First-principles data

Compound; Symmetry; Case; Functional; Remark; Excess energy of the relaxed damaged cell over the undamaged cell [eV]
aluminum antimonide (AlSb); No. 216; recoil event initiated on the antimony sublattice, primary knock-on atom with 4 bonds to Al, initial kinetic energy 24.8 eV, directed along [-0.08 -1 -0.75], 33° from head-on with a bonded neighbor, aimed 0.7 Å wide of the Sb atom 4.3 Å ahead, one 144-atom simulation at 0 K; DFT-r2SCAN; not checked against measurements; 3.84
disilicon dinitride oxide (Si2N2O); -; recoil event initiated on the nitrogen sublattice, sinoite structure with c < b < a, coordination 3 Si, 200-atom supercell at 0 K, recoil ≈3° away from [001], 63° from the nearest bond vector, path missing the N atom 4.8 Å ahead by 0.2 Å, one trajectory with a 61.6 eV recoil; RPBE on r²SCAN geometries; not checked against measurements; 7.28